Computed values

Calculations on a Ga vacancy near the interface of SiO2 on the polar faces of Al0.25Ga0.75N (3.2 Å into the Al0.25Ga0.75N from interface 1, the metal face, (0001), of Al0.25Ga0.75N against SiO2, site bonded to 4 N) with HISS (remark: one site in one model; shallow levels aren't counted; a broken-symmetry spin state) yield a most stable defect charge state with the Fermi energy at the valence-band maximum of Al0.25Ga0.75N of 1 e and a q(E_F = E_CBM), Al0.25Ga0.75N of -3 e.

Calculations on V_O near the Al2O3/Al0.25Ga0.75N(0001) interface (3.1 Å deep in a-Al2O3 on Ga-face Al0.25Ga0.75N (0001), interface 1, 3 Al neighbours) with HISS (remark: one site in one model; shallow levels aren't counted; a lower structure may be missing) yield a most stable defect charge state with the Fermi energy at the valence-band maximum of Al0.25Ga0.75N of 2 e and a q(E_F = E_CBM), Al0.25Ga0.75N of 0.00 e.

With r2SCAN, we obtain for a Si dangling bond (backed by three N) with As in place of the Si near the interface of Si3N4 on the polar faces of Al0.25Ga0.75N (5.1 Å into the amorphous Si3N4 from interface 2, the N face, (000-1), of Al0.25Ga0.75N against Si3N4) (remark: one site in one model; shallow levels aren't counted) a most stable defect charge state with the Fermi energy at the valence-band maximum of Al0.25Ga0.75N of 0.00 e and a q(E_F = E_CBM), Al0.25Ga0.75N of -1 e.